Calculated properties

gaseous SnH2(iPr)⁻, singlet, anion of: dihydrido(isopropyl)tin | ωB97X-D3(BJ) | central atom–ligand distance d(Sn–H) 1.798 Å | central atom–ligand distance d(Sn–C) 2.238 Å | ∠C–Sn–H 94 degrees | angle between two Sn–H bonds 93 degrees
gaseous SnHCl, name: chlorohydridotin | ωB97X-D3(BJ) | distance between the tin and hydrogen atoms 1.767 Å | distance between the tin and chlorine atoms 2.357 Å | ∠Cl–Sn–H 93 degrees
gaseous SnH(OH)3⁺, doublet, cation of: hydridotrihydroxotin | ωB97X-D3(BJ) | central atom–ligand distance d(Sn–H) 1.667 Å | minimum center–ligand bond length r(Sn–O) 1.892 Å | center-to-ligand d_max(Sn–O) 2.012 Å | θ_min(H–Sn–O) 115 degrees | widest angle at tin between Sn–H and Sn–O bonds 131 degrees | smallest O–Sn–O bond angle 67 degrees
gaseous SnH2(CF3)⁺, singlet, cation of: dihydrido(trifluoromethyl)tin | ωB97X-D3(BJ) | central atom–ligand distance d(Sn–H) 1.682 Å | distance between the tin and carbon atoms 2.203 Å | θ_min(C–Sn–H) 118 degrees | widest angle at tin between Sn–C and Sn–H bonds 120 degrees | angle between two Sn–H bonds 122 degrees
gaseous SnHEt2⁻, singlet, anion of: diethylhydridotin | ωB97X-D3(BJ) | central atom–ligand distance d(Sn–H) 1.806 Å | central atom–ligand distance d(Sn–C) 2.235 Å | angle between two Sn–C bonds 95 degrees | θ_min(C–Sn–H) 94 degrees | widest angle at tin between Sn–C and Sn–H bonds 95 degrees
gaseous SnH(NH2)2⁺, singlet, cation of: diamidohydridotin | ωB97X-D3(BJ) | central atom–ligand distance d(Sn–H) 1.666 Å | central atom–ligand distance d(Sn–N) 1.922 Å | ∠H–Sn–N 122 degrees | angle between two Sn–N bonds 115 degrees
gaseous SnH3(NHtBu)⁺, doublet, cation of: (tert-butylamido)trihydridotin | ωB97X-D3(BJ) | central atom–ligand distance d(Sn–H) 1.683 Å | distance between the tin and nitrogen atoms 2.162 Å | angle between two Sn–H bonds 117 degrees | θ_min(H–Sn–N) 99 degrees | widest angle at tin between Sn–H and Sn–N bonds 102 degrees
gaseous SnH3(NHtBu), name: (tert-butylamido)trihydridotin | ωB97X-D3(BJ) | central atom–ligand distance d(Sn–H) 1.705 Å | distance between the tin and nitrogen atoms 2.021 Å | smallest H–Sn–H bond angle 109 degrees | largest H–Sn–H bond angle 111 degrees | θ_min(H–Sn–N) 105 degrees | widest angle at tin between Sn–H and Sn–N bonds 113 degrees
gaseous SnHI2⁺, singlet, cation of: hydridodiiodotin | ωB97X-D3(BJ) | distance between the tin and hydrogen atoms 1.683 Å | central atom–ligand distance d(Sn–I) 2.539 Å | ∠H–Sn–I 120 degrees | angle between two Sn–I bonds 119 degrees
gaseous SnH3Et | PBE0-D3(BJ) | coordination bond length Sn-H, central atom to ligand 1.713 Å | coordination bond length Sn-C, central atom to ligand 2.151 Å | IAO net atomic charge on the central tin atom 0.68 e | Bader partial charge on the Sn centre 1.42 e
gaseous SnH2F⁺, singlet, cation of: fluorodihydridotin | ωB97X-D3(BJ) | central atom–ligand distance d(Sn–H) 1.671 Å | distance between the tin and fluorine atoms 1.863 Å | ∠F–Sn–H 111 degrees | angle between two Sn–H bonds 138 degrees
gaseous SnH3(OSiMe3) | PBE0-D3(BJ) | coordination bond length Sn-H, central atom to ligand 1.710 Å | coordination bond length Sn-O, central atom to ligand 1.957 Å | IAO net atomic charge on the central tin atom 0.95 e | Bader partial charge on the Sn centre 1.70 e
homogeneous gas reaction in which SnCl4 and AlH(CH3)2 swap ligands to yield SnHCl3 and Al(CH3)2Cl | ωB97X-D3(BJ) | interatomic distance R(Sn-H) of the newly created bond in the first product 1.69 Å | Sn–H Mayer bond order in the first product (new bond) 0.91 | Hirshfeld partial charge on the Sn atom of the first product 0.55 e | interatomic distance R(Al-Cl) of the newly created bond in the second product 2.11 Å | Mayer bond order of the second product's new aluminum–chlorine bond 1.14 | q_Hirshfeld(Al) in product 2 0.58 e
gaseous SnHBr⁻, doublet, anion of: bromohydridotin | ωB97X-D3(BJ) | distance between the tin and hydrogen atoms 1.791 Å | distance between the tin and bromine atoms 2.659 Å | ∠Br–Sn–H 92 degrees
gaseous SnH3(iPr) | PBE0-D3(BJ) | coordination bond length Sn-H, central atom to ligand 1.713 Å | coordination bond length Sn-C, central atom to ligand 2.163 Å | IAO net atomic charge on the central tin atom 0.66 e | Bader partial charge on the Sn centre 1.41 e
gaseous SnH2(py), py: pyridine | PBE0-D3(BJ) | coordination bond length Sn-H, central atom to ligand 1.781 Å | coordination bond length Sn-N, central atom to ligand 2.349 Å | IAO net atomic charge on the central tin atom 0.14 e | Bader partial charge on the Sn centre 0.80 e